Simulation summary

[r2SCAN] magnesium oxide MgO (space group Fm-3m), (311) facet, relaxed 1×1 slab, thickness 16.4 Å, interlayer spacing at the cut 0.63 Å, one side O-terminated and the other Mg-terminated (remark: may depend on the slab's thickness; on a k-mesh that may miss the band edges): calculated band gap Eg of the slab (surface states included) = 0.00 eV
[r2SCAN] (111)-oriented Si slab with one Si-H bond per top atom, to which 3.5 HF per nm² is then added, recoil ejection of SiF3 from the surface, SiF3 with 1 Si-Si bond to the surface given a translational kick straight out along the normal, its Si starting 0.93 Å under the highest atom, in a 1.15 nm² cell at 0 K (remark: on a coarse k-mesh that may miss the band edges): calculated band-gap energy of the slab before the impulse is applied = 1.59 eV
[r2SCAN] (2×1)-reconstructed Si0.5Ge0.5(100) surface with one H bonded to each dimer atom and 1.6 HCl per nm² added afterward, recoil ejection of GeH2 from the surface, kick along the outward normal to the group GeH2 as a whole, which has 1 Ge-Ge and 1 Ge-Si bonds to the surface and whose Ge lies 1.82 Å below the highest atom, 1.22 nm² cell at 0 K (remark: on a coarse k-mesh that may miss the band edges): calculated band-gap energy of the slab before the impulse is applied = 1.73 eV
[r2SCAN] aluminum nitride AlN (space group P63mc), (10-10) cleavage through a layer of substitutional In on Al sites, wurtzite-type, In sheet concentration 1.62 nm⁻², i.e. 1 per 4 (1×1) cells of the plane, no net charge, original interplanar gap of 1.79 Å at the cut, each half ending in Al and N, In at the surface following cleavage and relaxation (remark: may depend on the slab's thickness; on a k-mesh that may miss the band edges): calculated band gap Eg of the slab (surface states included) = 2.17 eV
[r2SCAN] α-cristobalite SiO2(101) with 4.9 Si-H per nm², recoil ejection of O from the surface, O atom 1.34 Å below the topmost atom, with 2 O-Si bonds to the surface, recoil along the outward surface normal, 1.63 nm² cell, 0 K (remark: on a coarse k-mesh that may miss the band edges): calculated band-gap energy of the slab before the impulse is applied = 7.44 eV
[r2SCAN] calcium fluoride CaF2 (space group Fm-3m), (111) facet, fluorite, relaxed 1×1 slab, thickness 15.7 Å, interlayer spacing at the cut 1.57 Å, F termination on both faces (remark: on a k-mesh that may miss the band edges): calculated band gap Eg of the slab (surface states included) = 7.64 eV
[r2SCAN] β-Si3N4(0001) surface with 6.0 OH/nm² and 6.0 NH/nm², recoil ejection of H from the surface, H coordinated to 1 O of the surface, topmost atom 0.07 Å higher, H kicked straight out along the normal, lateral cell area 1.50 nm², 0 K (remark: on a coarse k-mesh that may miss the band edges): calculated band-gap energy of the slab before the impulse is applied = 5.01 eV